Simulation summary

We ran PBE0-D3(BJ)/SMD//B3LYP-D4 with 12 explicit outer waters on SO4²⁻ binding to [Y(H2O)8]³⁺ in water to give [Y(SO4)(H2O)7]⁺ with release of H2O (ligand, in any protonation state: sulfate) (remark: the same calculation in ωB97M-V/SMD missed its lab check; the method's mean absolute error on like measurements is 2.2 log units) and found that its log stability constant (log₁₀ K) at 25 °C is 7.9.
We ran ωB97M-V/SMD//B3LYP-D4 with 12 explicit outer waters on the reaction [Cd(H2O)7]²⁺ + SO4²⁻ ⇌ [Cd(SO4)(H2O)5] + 2 H2O in aqueous solution (ligand, in any protonation state: sulfate) (remark: this method missed its lab check; the method's mean absolute error on like measurements is 1.8 log units) and found that its log stability constant (log₁₀ K) at 25 °C is 3.7 and its Δ_rG⦵(25 °C) is -21.2 kJ/mol.